DFT results

According to r2SCAN, $\mathrm{Cu_{i}}$ in TaV$_2$C$_2$ in R$\bar{3}$m (remark: with one C atom pushed out of its site, with the framework broken) has a binding energy for single-Cu insertion of -2.79 eV.
According to r2SCAN, Cu$_2$HgSiTe$_3$S in Cm has an electronic dielectric permittivity ε$_{el}$ (r2SCAN meta-GGA) of 12.27.